DFT results

Within r2SCAN, the 12.7° [110] (-6 6 7)/(-7 7 5) asymmetric tilt grain boundary in CsCl-type NiAl is found to have a largest interstitial void radius (void center to nearest nucleus) of 1.94 Å.